{"compound": "the gas-phase dissociative ionization e⁻ + IrCp(CO) → IrCp⁺ + CO + 2 e⁻", "method": "PBE0-D3(BJ)//ωB97X-D3(BJ)", "remark": "not checked against measurements; a ground state's spin is unsure", "thermodynamic energy threshold E_thr at 0 K [eV]": 9.56}
{"compound": "the gas-phase dissociative electron attachment e⁻ + SiCl2(NH3) → SiCl(NH3)⁻ (as loosely held pieces) + Cl", "method": "r2SCAN-D4//ωB97X-D3(BJ)", "remark": "not checked against measurements", "thermodynamic energy threshold E_thr at 0 K [eV]": 3.73}
{"compound": "gas-phase dissociative ionization e⁻ + Ti(SiH3)(OMe)3 → Ti(OMe)3 + SiH3⁺ + 2 e⁻", "method": "PBE0-D3(BJ)//ωB97X-D3(BJ)", "remark": "not checked against measurements", "thermodynamic energy threshold E_thr at 0 K [eV]": 10.22}
{"compound": "reaction B2Br4(g) + e⁻ → BBr2⁺(g) + BBr2(g) + 2e⁻", "system": "parent molecule: diboron tetrabromide", "method": "ωB97M-V//ωB97X-D3(BJ)", "remark": "not checked against measurements", "thermodynamic energy threshold E_thr at 0 K [eV]": 11.45}
{"compound": "gas-phase dissociative electron attachment e⁻ + BEt3 → BEt2 + C2H5⁻", "method": "CCSD(T)//ωB97X-D3(BJ)", "remark": "not checked against measurements", "thermodynamic energy threshold E_thr at 0 K [eV]": 4.48}
{"compound": "F⁻ production by DEA to gas-phase GaF(NH2) with Ga(NH2) as the neutral fragment", "method": "B2GP-PLYP-D3(BJ)//ωB97X-D3(BJ)", "remark": "not checked against measurements", "thermodynamic energy threshold E_thr at 0 K [eV]": 0.16}
{"compound": "gas-phase dissociative ionization e⁻ + B(OMe)2 → B(OMe) + OCH3⁺ (rearranged) + 2 e⁻", "method": "B2GP-PLYP-D3(BJ)//ωB97X-D3(BJ)", "remark": "not checked against measurements", "thermodynamic energy threshold E_thr at 0 K [eV]": 10.86}
{"compound": "dissociative electron capture by gaseous VO(NH2)2 to form the VO(NH2)⁻ anion and neutral NH2", "method": "r2SCAN-D4//ωB97X-D3(BJ)", "remark": "not checked against measurements", "thermodynamic energy threshold E_thr at 0 K [eV]": 2.93}